DFT results

Sc3Te4 (C2/m), (001) surface, 18.8 Å film | HSE | calculated energy gap: 0.00 eV
Ca-Ir-In compound CaIr₂In₇ (I4/mmm, tetragonal), (100) facet, thickness t = 9.1 Å | HSE | calculated energy gap: 0.00 eV
hafnium manganese rhodium germanide HfMnRhGe (F4̄3m, cubic) | HSE | calculated energy gap: 0.92 eV
Zr-Co-Pd compound Zr₄CoPd (P4/mcc, tetragonal), (101) facet, thickness t = 6.2 Å | HSE | calculated energy gap: 0.00 eV
Y-Sc-Ga compound Y₂ScGa₆ (P6/mmm, hexagonal), (101̄0) facet, thickness t = 6.3 Å | HISS | calculated energy gap: 0.00 eV
Ru-Ga-Al compound Ru₃Ga₂Al, (010)-cut slab, ~13 Å thick ({110} of the parent cubic lattice), outermost Ga replaced by Si | HSE | calculated energy gap: 0.00 eV
In-Sn compound In₂Sn₅ (Immm, orthorhombic) | HSE12 | calculated energy gap: 0.00 eV
Ba₂NiB₂O₆ (C2/m, monoclinic) | HSE | calculated energy gap: 4.83 eV
Mg-Y compound Mg₃Y₂ (P4/mmm, tetragonal) | HSE | calculated energy gap: 0.00 eV
Nb-Al compound Nb₃Al₂ (P4/mbm, tetragonal), (100) facet, thickness t = 10.4 Å | HSE12s | calculated energy gap: 0.00 eV
zirconium molybdenum oxide ZrMoO₄ (I4₁/amd, tetragonal), (110) facet, thickness t = 5.3 Å | GGA-PBEsol | calculated energy gap: 0.51 eV
Al₂SbBi (I4̄2d, tetragonal), (110) facet, thickness t = 4.4 Å | sX-LDA | calculated energy gap: 1.54 eV